Simulation summary

compound & symmetry & system & method & remark & result \\
\hline
amorphous indium gallium zinc oxide with an atomic ratio of In:Ga:Zn = 1:2:1 & - & In atom (bonded to 5 O; 3.31 Å from the defect) at interstitial H (charge +1; as a hydroxyl; nearest metals Ga at 2.4 Å, Ga at 2.8 Å, Ga at 2.8 Å, Zn at 2.8 Å and Ga at 2.9 Å) & r²SCAN & not checked against measurements; a learned potential made the glass; includes a lasting rearrangement of the glass; without the cell's charged background, about 0.2 eV higher per unit of positive charge; with the core hole its sign may differ & initial-state contribution to the In 1s binding energy shift from the average over In atoms in the defect-free film 0.05 eV; In 1s BE shift (initial state only, same atom, defective minus pristine) -0.02 eV \\
CuPd & #221 & (100) surface, 17.9 Å slab cleaved between layers 1.49 Å apart to expose Cu and Pd on opposite faces, positions optimized in the 1×1 cell, copper lying 1.46 Å below the highest atom of the palladium face & r²SCAN & - & out-of-plane displacement Δz from the bulk site (positive outward) -0.02 angstrom; in-plane displacement from the bulk position 0.00 angstrom; Bader charge 0.28 e; d_min(Cu-Pd) 2.562 angstrom \\